Computed values

We ran r2SCAN on HfZrPd4Zn2 in P4/mmm and found that its states at the Fermi level is 0.54 per eV per atom.

We ran r2SCAN on SmMo6S8 in R-3 and found that its states at the Fermi level is 0.38 per eV per atom.

We ran r2SCAN on VRh6Ir in P4/mmm and found that its states at the Fermi level is 1.02 per eV per atom.

We ran r2SCAN on Sc4FeCo in P4/mmm and found that its states at the Fermi level is 0.67 per eV per atom.

We ran r2SCAN on Zr3ZnC2 in P6_3/mmc and found that its states at the Fermi level is 0.41 per eV per atom.

We ran r2SCAN on Y10In3Te3 in P-62m and found that its states at the Fermi level is 0.45 per eV per atom.

We ran r2SCAN on LaCoP in P6_3/mmc and found that its states at the Fermi level is 0.66 per eV per atom.

When Ni6IrZn5 in Immm is calculated with r2SCAN, the states at the Fermi level is 0.63 per eV per atom.

We ran r2SCAN on SrNi2Rh3 in P6/mmm and found that its states at the Fermi level is 1.03 per eV per atom.

We ran r2SCAN on FePd4PtP in P4/mmm and found that its states at the Fermi level is 0.27 per eV per atom.

When La2RhCu in Amm2 is calculated with r2SCAN, the states at the Fermi level is 0.69 per eV per atom.

When Y2Pd3AuSn4 in P-4m2 is calculated with r2SCAN, the states at the Fermi level is 0.40 per eV per atom.